Computed values

brownmillerite barium indium oxide; r²SCAN; formation energy per atom -2.32 eV atom⁻¹
Al4TiO8 (C2/m); HSE06; theoretical lowest direct bandgap 4.28 eV; D$_{calc}$ 3.58 g cm⁻³; E$_{hull}$ (compound itself excluded from the hull) 18 meV/atom
scandium mercury nitride (Sc3HgN) (Pm-3m), (110) face; r2SCAN+rVV10; work function Φ 2.74 eV
W$_{12}$Sc$_7$NiO$_{48}$ (P1, #1); r²SCAN; atomic volume 18.0 A^3/atom
CdMg$_3$Gd$_2$ (P6$_3$/mmc, #194); r²SCAN; D$_{calc}$ 5.41 g cm⁻³; E$_{hull}$ (compound itself excluded from the hull) 2 meV/atom; atomisation energy per atom 2.57 eV atom⁻¹; N(E$_F$) 0.94 per eV per atom
Ag$_{16}$Hg$_8$Ge$_7$RuO$_{32}$ (P1, #1); r²SCAN; D$_{calc}$ 7.71 g cm⁻³; E$_{hull}$ (compound itself excluded from the hull) 79 meV/atom; atomisation energy per atom 3.46 eV atom⁻¹; N(E$_F$) 0.04 per eV per atom
BeZn$_3$S$_4$ (R3m, #160); the study of doping limits (r2SCAN, against HSE06's band edges); n-type doping limit below the CBM 0.94 eV; E$_{pin}$(p-type) − E$_{VBM}$ -0.28 eV
M'-type yttrium orthotantalate, Ga$_\text{Ta}$; the study of a defect (r2SCAN, along one configuration coordinate); full width at half height of the defect luminescence band at 300 K 0.67 eV; total Huang-Rhys (HR) factor of the defect centre 26.2
Sm$_2$C$_3$N$_6$ (R$\bar{3}$c, #167); HSE06 (remark: 4f levels left out); theoretical lowest direct bandgap 5.11 eV; theoretical E$_g$^SOC 4.97 eV
Zr$_3$N (R$\bar{3}$c, #167), dilute V dopant; r²SCAN; vanadium heat of solution 0.93 eV; dissolution energy of vanadium at saturation 0.93 eV; ΔV$_{rel}$(V) -6.7 Å^3
Gd$_5$N (C2/m, #12); r2SCAN+rVV10; shear modulus G 25 GPa; Young's modulus E 64 GPa
AuPd$_4$B (C2/m, #12), (11$\bar{1}$)-oriented surface; r²SCAN; surface energy per unit area 1.59 J m⁻²